## monoclinic HfO2 [P21/c], Nb on Hf's site next to interstitial H, charge -1, C1 symmetry
RPBE at r2SCAN's lattice results
hydrogen–niobium bond distance in the defect center: 1.788 Å